Computed values

Within HSE06+D3, BaAu2F12 [P-4m2] is found to have a cell volume per atom of 17.8 Å3/atom.
Within r²SCAN, Na4GaCl5 [C2/m] (+2% biaxial strain in the (001) plane) is found to have a cell volume per atom of 23.6 Å3/atom.